First-principles data

## α-Al2O3, Y-on-Al substitution paired with an Y-on-Al substitution, charge +2, spin 1, about C1 symmetry, nucleus: O with 2 Al at 1.86 to 1.95 Å and 2 Y at 2.13 to 2.25 Å, 6.0 Å from the atom with the most spin
r2SCAN on HSE06 geometries results
¹⁷O NQCC: -4.30 MHz
Voronoi spin population of the atom: 0.281 electrons

## ordered Hf0.5Zr0.5O2 (Pc), C-on-O substitution paired with an Y-on-Hf substitution, polar orthorhombic phase, Hf and Zr in alternate (001) planes, charge 0, spin 1/2, on the O site with 2 Hf and 2 Zr at a mean 2.19 Å, about C1 symmetry, nucleus: O with 2 Zr at 2.03 to 2.17 Å and 1 Hf at 2.11 Å, 2.69 Å from the atom with the most spin
r2SCAN on HSE06 geometries results
remark: this charge is never the stable one
¹⁷O NQCC: 1.29 MHz
Voronoi spin population of the atom: 0.037 electrons

## HfO2 (Pca21), Y-on-Hf substitution, charge 0, spin 1/2, about C1 symmetry, nucleus: O with 2 Hf at 2.02 to 2.13 Å and 1 Y at 2.43 Å, 2.34 Å from the atom with the most spin
r2SCAN on HSE06 geometries results
remark: a lower, rearranged state exists; the defect's images may have set the spin's place; the electron may be partly the host's own
¹⁷O NQCC: -5.62 MHz
Voronoi spin population of the atom: 0.356 electrons

## alpha-quartz SiO2 (P3221), As on Si's site next to Ga on Si's site, charge +1, spin 1/2, about C1 symmetry, nucleus: O with 2 Si at 1.59 to 1.64 Å, 2.54 Å from the atom with the most spin
r2SCAN on HSE06 geometries results
remark: HSE06, which gave the structure, may spread the hole too far
¹⁷O NQCC: -4.74 MHz
Voronoi spin population of the atom: 0.072 electrons

## β-Ga2O3 (C2/m), C on O's site next to Li on Ga's site, charge +1, spin 1/2, on the Ga site with 6 O at a mean 2.00 Å and the O site with 4 Ga at a mean 2.01 Å, about Cs symmetry, nucleus: O with 1 C at 1.39 Å and 1 Ga at 1.90 Å, 1.39 Å from the atom with the most spin, mean of 2 alike
r2SCAN on HSE06 geometries results
remark: this charge is never the stable one
¹⁷O NQCC: -8.64 MHz
Voronoi spin population of the atom: 0.087 electrons

## baddeleyite (ZrO2), Nb-on-Zr substitution paired with a H interstitial, charge -1, spin 1/2, about C1 symmetry, nucleus: O with 3 Zr at 2.09 to 2.25 Å, 1 H at 2.16 Å and 1 Nb at 2.18 Å, 2.18 Å from the atom with the most spin
r2SCAN on HSE06 geometries results
¹⁷O NQCC: -1.38 MHz
Voronoi spin population of the atom: 0.025 electrons